Simulation summary

crystal; symmetry; system; method; remark; result
the reaction CH2N* → CH2* + N* on Sc/Si-terminated ScSi(010) (axes c < a < b); -; -; RPBE//rev-vdW-DF2; -; activation barrier from the adsorbed reactant 1.43 eV
amorphous InGaZnO4 surface with 6.9 OH groups per nm²; -; band of the Ga-O stretch of O bonded to two Ga and two Zn (one mode per cell) at the reacting site before the step O-H* + O-ZnEt* → (O)2Zn* + C2H6 (earlier: ZnEt2 binds at O-H and loses Et as C2H6), 1.2 nm² cell; r²SCAN+rVV10; one small patch, and a learned potential made the glass; "mean length of the stretching bonds 1.942 Å; Cartesian force constant between the bond's two atoms (along the bond) 7.2 eV/Å²"
Rh(acac)* + O* ⟶ Rh* + CH3C(O)2CHC(CH3)O* step on Rh(100); -; acac: acetylacetonate; harmonic transition-state theory on optB88-vdW//rev-vdW-DF2; the same calculation in rev-vdW-DF2 missed its lab check on barriers; "log10 of the forward rate constant in s⁻¹ (200 °C, per site at unit coverages) -2.9; log10 of the forward rate constant in s⁻¹ (300 °C, per site at unit coverages) -0.2; log10 of the forward rate constant in s⁻¹ (400 °C, per site at unit coverages) 1.7; log10 of the backward rate constant in s⁻¹ (300 °C, per site at unit coverages) 6.6"
hexagonal GaN; -; Cd at the Ga position adjacent to Si at the Ga position, in its lowest form at each charge; DFT-HSE06; not checked against measurements; "relaxation volume (charge 0) 2.7 Å³; slope of the formation energy with tensile biaxial strain in the (001) plane (charge 0) -62 meV/%; slope of the formation energy with tensile strain under uniaxial stress along [100] (charge 0, minimum over orientations) -36 meV/%; slope of the formation energy with tensile strain under uniaxial stress along [100] (charge 0, maximum over orientations) -12 meV/%"
monoclinic ZrO2; -; Al at the Zr position adjacent to Al at the Zr position, in its lowest form at each charge; DFT-HSE06; not checked against measurements; "change in formation energy at a hydrostatic volume change of -1.5% (charge 0) -178 meV; change in formation energy at a hydrostatic volume change of +1.5% (charge 0) 149 meV; change in formation energy at -2% biaxial strain in the (001) plane (charge 0) -832 meV; change in formation energy at +2% biaxial strain in the (001) plane (charge 0) 530 meV; change in formation energy at -1% strain under uniaxial stress along [100] (charge 0) -81 meV; change in formation energy at +1% strain under uniaxial stress along [100] (charge 0) 74 meV"
SiH4* → SiH3* + H* step on Si-terminated CoSi2(111) at an acetylacetonate (acac) precoverage of 3.4 nm⁻²; -; 1.49 nm² cell, acac: acetylacetonate; harmonic transition-state theory on rev-vdW-DF2; "this method missed its lab check on clean surfaces' barriers; the layer has a lower arrangement that the search missed; the surface itself rearranges; counts from the reactant's rearranged layer; the top may be too high, as its layer is in a higher form than the reactant's"; log10 of the reaction probability per collision from the gas (300 °C, if the layer doesn't block it) -14.3
ordered Hf0.5Zr0.5O2; No. 7; N at the O position adjacent to N at the O position, polar orthorhombic phase, Hf and Zr in alternate (001) planes, charge +1, spin 1/2, on the O site with 1 Hf and 2 Zr at a mean 2.11 Å and the O site with 1 Hf and 2 Zr at a mean 2.11 Å, about C1 symmetry, nucleus: O with 2 Zr at 2.11 to 2.34 Å and 2 Hf at 2.14 to 2.16 Å, 2.53 Å from the atom with the most spin; DFT-HSE06; -; "principal ¹⁷O hyperfine value (smallest in size) -3.28 MHz; principal ¹⁷O hyperfine value (middle in size) -3.38 MHz; principal ¹⁷O hyperfine value (largest in size) -8.19 MHz; core-polarization part of the isotropic ¹⁷O hyperfine coupling 0.89 MHz"
a 6-atom Fe cluster on monolayer WS2; -; lowest flat-lying form; r²SCAN+rVV10; the flat form isn't level; "shortest Fe-Fe distance within the cluster 2.29 Å; shortest distance to a surface S atom 2.13 Å; net Bader charge on the cluster 1.40 e; net Hirshfeld spin moment on the cluster 18.2 μB; adhesion energy against the free cluster frozen in this shape (positive if bound) 3.75 eV"
C substituting for O, with H added, near the a-SiO2/a-InGaZnO4 interface; -; 6.7 Å into the amorphous InGaZnO4 from interface 2; HISS; "one site in one model; includes a wider rearrangement of the stack; an unsure charge correction; not checked against measurements"; "binding energy (positive if bound) relative to a free H atom (charge +4 before and after) 1.93 eV; binding energy (positive if bound) relative to a free H atom (Fermi level at the CBM of amorphous InGaZnO4) 2.99 eV"
TaN; No. 187; Ar at a vacancy trap on the Ta sublattice, Ar next to 6 N and 8 Ta; DFT-r2SCAN; rough, from a coarse k-mesh; relaxation volume 5.9 Å³
amorphous SiO2 with 4.1 F atoms/nm²; -; P atom (bonded to 3 O and C) of intact adsorbed BuPO3H2, coverage 0.69 per nm²; PBEsol ΔSCF on r²SCAN+rVV10 geometries; "not checked against measurements; one small patch, and a learned potential made the glass; the surface is metastable, as it has a lower form"; core-level P 2p3/2 binding-energy shift (relative to P bonded to 3 O and C in gaseous BuPO3H2) 1.53 eV
interstitial O near the interface of amorphous HfO2 on monolayer MoS2; -; 0.1 Å into the monolayer MoS2 from interface 2, bonded to 3 Hf at charge +2, bonded to 3 Hf at charge -2; HSE06+D3(BJ); "one site in one model; one charge is only metastable; includes a wider rearrangement of the stack; the defect moves or rebonds away from this site; its depth differs with its charge; this method missed its lab check"; "transition level above valence band of monolayer MoS2 (0/-1) 2.77 eV; transition level below conduction band of monolayer MoS2 (0/-1) -0.65 eV; transition level above valence band of amorphous HfO2 (0/-1) 3.67 eV; transition level below conduction band of amorphous HfO2 (0/-1) 1.88 eV"
otherwise H-terminated Si(110); -; band of the bend of SiH bonded to three Si (4 modes per cell) at the reacting site after the step SiH3CH3(g) → SiH3* + CH3* (at two bonded surface atoms (bare Si and bare Si)), 1.3 nm² cell; rev-vdW-DF2; "not checked against measurements; the product may have lower forms"; infrared intensity (per cell, field normal to the surface) 2.6 km/mol
Ir; Fm-3m; randomly placed V atoms on Ir sites, 2.9 per 100 lattice sites; DFT-PBEsol; -; "root-mean-square displacement of the atoms from their lattice sites 0.02 Å; largest principal strain against the perfect crystal at equal volume (in any cell, uncertain by up to 2 points) 0.1 %"
[Ni(NH3)4(H2O)2]³⁺ complex in water; -; octahedral, doublet; B3LYP-D4/C-PCM with no outer waters; -; highest harmonic wavenumber 3810 cm-1
wz-AlN:Zn,Si with 16.7% Zn and 16.7% Si as percentages of all cation sites; -; (0001) film at -1% biaxial strain, one quasi-random Al32Zn8Si8N48 cell, uniform polarization reversal through the layered hexagonal structure; DFT-r2SCAN; not checked against measurements; "switching barrier 571.0 meV per formula unit; energy of the reversed state relative to the start, with the dopants left in place 0.2 meV per formula unit; spontaneous polarization (half the charge switched along c) 142.2 μC/cm²"
Al(CH3CH(CH2)CH3)3 adsorbed on Al/Ni-terminated NiAl(110) precovered with 1.8 CH3CH(CH2)CH3 per nm²; -; 1.64 nm² cell; rev-vdW-DF2; "this method missed its lab check on clean surfaces; an adsorbed state may be short-lived"; adsorption energy (negative if bound) -1.38 eV
the aqueous cleavage of the Si-N bond of Si(NH2)2(OH)-NH2 (a cluster model of silicon nitride) by HF with HCl; -; 3 further explicit waters, etchant at 1 mol/L, its parts already together, associative path; LC-ωPBE-D3(BJ)/SMD//B3LYP-D4; this method missed its lab check; "Gibbs energy of the reactant complex relative to the separated reactants (25 °C) -38.7 kJ/mol; Gibbs energy of the first transition state relative to the separated reactants (Si-O forms, 25 °C) -29.1 kJ/mol; Gibbs energy of the first intermediate relative to the separated reactants (adduct, 25 °C) -64.0 kJ/mol; Gibbs energy of the second transition state relative to the separated reactants (2 H transfers, 25 °C) -47.7 kJ/mol; Gibbs energy of the second intermediate relative to the separated reactants (adduct, 25 °C) -99.0 kJ/mol; Gibbs energy of the third transition state relative to the separated reactants (2 H transfers, 25 °C) -84.1 kJ/mol"
reaction Cu(hfac)2* → Cu(CF3C(O)CC(CF3)O)(hfac)* + H* on Al/Cu-terminated θ-CuAl2(101); -; hfac: hexafluoroacetylacetonate; optB88-vdW//rev-vdW-DF2; "this method puts whole depositions too far uphill; a bond is so stretched that an adsorbate may be little more than its pieces; the surface itself rearranges"; reaction energy (each species adsorbed separately) 0.53 eV
NiSi; No. 62; randomly distributed substitutional Sn on Si sites, 3.1 per 100 lattice sites, or 6% of the Si sites, atoms at rest, averaged over directions; LDA + Kubo-Greenwood on PBEsol geometries; the extrapolation to zero broadening is over 20% unsure; "residual resistivity 7.2 μΩ cm; residual resistivity per defect concentration 2.3 μΩ cm per % of sites"
bare (010) surface of β-Ga2O3 in a reconstructed form; -; recoil ejection of O from the surface, kick 50° from the outward normal at a random open azimuth to the O atom, which has 2 O-Ga bonds to the surface and is outermost, 1.37 nm² cell at 0 K, one trajectory after a recoil of 9.368 eV; r²SCAN molecular dynamics; -; "greatest force pulling the O back 2.04 eV/Å; rise of the O at the greatest force 1.20 Å; angle of its flight from the normal (as the O comes clear) 68 degrees; kinetic energy of its lateral motion (as the O comes clear) 1.71 eV; kinetic energy of the slab (as the O comes clear) 0.69 eV; largest displacement in the slab (as the O comes clear) 0.58 Å"
gaseous TaCl4(dmae); -; name: tetrachloro(2-dimethylaminoethoxo)tantalum; binary-encounter-Bethe (BEB) theory on G0W0 levels//ωB97X-D3(BJ); not checked against measurements; "total electron-impact ionization cross section at 12 eV 0.857 Å²; total electron-impact ionization cross section at 15 eV 4.73 Å²; total electron-impact ionization cross section at 20 eV 12.4 Å²; total electron-impact ionization cross section at 30 eV 23.1 Å²; total electron-impact ionization cross section at 50 eV 31.7 Å²; total electron-impact ionization cross section at 70 eV 33.5 Å²"
chlorine loss from adsorbed SiBrCl2 (SiBrCl2* → SiBrCl* + Cl*) on the Mo/Si-terminated (110) slab of tetragonal MoSi2; -; -; RPBE//rev-vdW-DF2; not checked against measurements; reaction energy (each species adsorbed separately) -0.23 eV
Si3N4 (amorphous, surface NH2: 4.3 nm⁻², surface NH: 4.3 nm⁻²); -; "etch step (*N)Si(OH)3 + H2O(g) + H2O(g) → *NH + H2O(g) + Si(OH)4(g) (H2O breaking the last Si-N back bond, with a second H2O as the proton's relay; once the site has reacted with 2 H2O), at the Si that starts bonded to O at 1.62, O at 1.64, O at 1.64 and N at 1.75 Å, whose 1.75 Å bond breaks, 1.16 nm² cell"; HSE06-D3(BJ)//r²SCAN+rVV10; "not checked against measurements; its edge-sharing tetrahedra may be unusually reactive; one patch of a glass that a learned potential made; one site of one small amorphous model; the surface is metastable, as it has a lower form"; "reaction energy (from the separated reactants to the separated products) 0.16 eV; reaction energy (from the separated reactants to the adsorbed products, before desorption) -1.60 eV; desorption energy of both gaseous products 1.76 eV"